Simulation summary

Sc3SeS2 [P-3m1] (spin-orbit: if heavy) was studied in r²SCAN, where its logarithmic mean energy of the phonons that couple in r2SCAN, with any correction for spin-orbit coupling equals 15.3 meV, its London penetration depth without defects in r2SCAN, with any correction for spin-orbit coupling equals 54 nm, its coherence length without defects in r2SCAN, with any correction for spin-orbit coupling equals 59 nm, its spread of the superconducting gap over the Fermi surface in r2SCAN, with any correction for spin-orbit coupling equals 49 % and its product of λ and the phonons' mean square energy in r2SCAN, with any correction for spin-orbit coupling equals 279 meV².
Within r2SCAN+rVV10, Sn4Se4Br [I4/m] is found to have a density of 5.59 g/cm³, an energy above competing phases of 58 meV/atom, a cohesive energy of 3.38 eV/atom and a states at Fermi level of 0.29 per eV per atom.
Within r²SCAN, Fe5Pd4 intermetallic [I4/mmm] is found to have a largest atomic moment of 3.20 μB, a magnetisation of 1.59 T, a size of the spin polarisation at Fermi level of 65 % and a lead of parallel spins over the best other order of 80 meV per magnetic atom.
plutonium aluminum silicide (Pu2AlSi2) [Immm] was studied in r²SCAN, where its bulk modulus equals 84 GPa.